{"formula": "Ba2SO", "sg": "Cc, no. 9", "xc": "DFT (r2SCAN)", "remark": "doubtful: two programs disagree under PBEsol", "configurational energy (Pnnm ordering taken as zero) [meV per atom]": -18.02}